Cu2FeSnS4 (space group I-42m) | WC | magnetic moment 0.5 μB per atom
Zn2HgO3 (space group No. 146), +3.6% (0001) biaxial strain, out-of-plane dimension fixed | PBEsol | energy relative to the unstrained cell 22.31 meV/atom | mean in-plane stress, positive in tension 7.241 GPa
LiS (space group No. 194) | PBEsol | calculated band gap 1.0 eV
Au5In3O4 (space group No. 12), P = 5 GPa | r2SCAN | calculated band gap 0.0 eV
MoW5NbTa (space group No. 160) | SevenNet-l3i5 (machine-learned potential) | shear modulus (Hill average) 70.50 GPa | Young's modulus (Hill average) 194.7 GPa | elastic constant C11 371.0 GPa | elastic constant C12 230.5 GPa | elastic constant C13 219.7 GPa | elastic constant C33 361.6 GPa
Al2InN2As (space group No. 156) | PET-OMat-S (machine-learned potential) | lowest optical phonon at the zone centre (negative if imaginary) 99.27 cm⁻¹
Ag2I3 (space group No. 167), P = 4 GPa | PBE | change in volume -10.30 %
VNaS2 (space group No. 12) | PBEsol | lattice constant a 5.980 Å | lattice constant b 3.429 Å | lattice constant c 6.934 Å | density 3.366 g/cm³ | mean distance to the nearest neighbour 2.501 Å | β of the conventional cell 106.7 °
SnCoNi2 (space group No. 225) | optB88-vdW | magnetic moment 0.4 μB per atom
WCaBa2S6 (space group No. 87) | PET-MAD-S 1.6 (machine-learned potential) | volume 25 Å³ per atom
ZnCd2S2Se (space group No. 44), ε = +3% along [100], all other strain components zero | PET-OMat-S (machine-learned potential) | energy relative to the unstrained cell 5.864 meV/atom | uniaxial stress, positive in tension 2.421 GPa
CdBeNCl (space group No. 156), P = 5 GPa | PW91 | volume 16 Å³ per atom